Formula & Symmetry & Theory & Calculated band gap [eV] \\
\hline
La2Zn2SiGe & C2/m & DFT-HSE06 & 0.0 \\